r2SCAN meta-GGA predicts that the complex formed by a Ge-for-Ga substitution and a Mg-for-Ga substitution in β-gallium oxide (charge 0, on the Ga site with 4 O at 1.84 to 1.87 Å and the Ga site with 6 O at 1.94 to 2.07 Å) (remark: such values missed their lab check) has an initial-state O 1s BE shift vs. pristine bulk (one atom at 3.0 Å from the defect center, highest-valued of 3 distinct environments there) of 0.76 eV, an initial-state O 1s core-level binding energy shift relative to the pristine crystal for an atom 3.1 Å from the defect center of 0.51 eV and an initial-state O 1s core-level binding energy shift relative to the pristine crystal for an atom 3.7 Å from the defect center of -0.51 eV.

r2SCAN meta-GGA gives La on Zr's site next to Y on Zr's site in HfZrO4 (space group Pc) (polar orthorhombic phase, Hf and Zr in alternate (001) planes, charge 0) (remark: such values missed their lab check) an initial-state O 1s core-level binding-energy shift relative to the perfect crystal (single atom 3.2 Å from the defect center, lower value of the 2 inequivalent sites at that distance) of -0.22 eV, an initial-state O 1s core-level binding energy shift relative to the pristine crystal for an atom 3.2 Å from the defect center (higher value of 2 inequivalent site types at that distance) of -0.14 eV, an initial-state O 1s core-level binding energy shift relative to the pristine crystal for an atom 3.6 Å from the defect center of 0.12 eV, an initial-state O 1s core-level binding energy shift relative to the pristine crystal for an atom 3.9 Å from the defect center of -0.10 eV, an initial-state O 1s core-level binding-energy shift relative to the perfect crystal (single atom 4.0 Å from the defect center, lower value of the 2 inequivalent sites at that distance) of -0.07 eV and an initial-state O 1s core-level binding energy shift relative to the pristine crystal for an atom 4.0 Å from the defect center (higher value of 2 inequivalent site types at that distance) of 0.00 eV.

r2SCAN meta-GGA predicts that the complex formed by a La-for-Zr substitution and a vacancy on the O sublattice in monoclinic zirconia (charge +1, on the O site with 3 Zr at 2.05 to 2.16 Å) (remark: such values missed their lab check) has an initial-state O 1s core-level binding energy shift relative to the pristine crystal for an atom 3.1 Å from the defect center of 0.71 eV, an initial-state O 1s core-level binding energy shift relative to the pristine crystal for an atom 3.2 Å from the defect center of -0.13 eV, an initial-state O 1s core-level binding-energy shift relative to the perfect crystal (single atom 3.3 Å from the defect center, lower value of the 2 inequivalent sites at that distance) of -0.06 eV, an initial-state O 1s core-level binding energy shift relative to the pristine crystal for an atom 3.3 Å from the defect center (higher value of 2 inequivalent site types at that distance) of 0.22 eV, an initial-state O 1s core-level binding energy shift relative to the pristine crystal for an atom 4.0 Å from the defect center of 0.23 eV and an initial-state O 1s core-level binding energy shift relative to the pristine crystal for an atom 4.6 Å from the defect center of 0.43 eV.

r2SCAN meta-GGA predicts that the complex formed by a Si-for-Y substitution and a Zr-for-Y substitution in bixbyite yttrium oxide (charge -2, on the Y site with 6 O at 2.25 to 2.33 Å and the Y site with 6 O at 2.28 Å) (remark: such values missed their lab check) has an initial-state O 1s core-level binding energy shift relative to the pristine crystal for an atom 2.0 Å from the defect center of -0.92 eV, an initial-state O 1s core-level binding energy shift relative to the pristine crystal for an atom 2.1 Å from the defect center of -0.58 eV, an initial-state O 1s core-level binding energy shift relative to the pristine crystal for an atom 2.3 Å from the defect center of 0.17 eV, an initial-state O 1s core-level binding energy shift relative to the pristine crystal for an atom 3.1 Å from the defect center of 0.06 eV, an initial-state O 1s core-level binding-energy shift relative to the perfect crystal (single atom 3.2 Å from the defect center, lower value of the 2 inequivalent sites at that distance) of -1.14 eV and an initial-state O 1s core-level binding energy shift relative to the pristine crystal for an atom 3.2 Å from the defect center (higher value of 2 inequivalent site types at that distance) of -0.17 eV.